* reaction of adsorbed Al(CH3)3 with adsorbed MoO2Br2 to form adsorbed Al(CH3)3Br and MoO2Br on Mo(110): optB88-vdW//rev-vdW-DF2 (remark: this method puts whole depositions too far uphill; an adsorbate has partly split; a pose with a barely broken bond is lower) reaction energy (each species adsorbed separately) 0.85 eV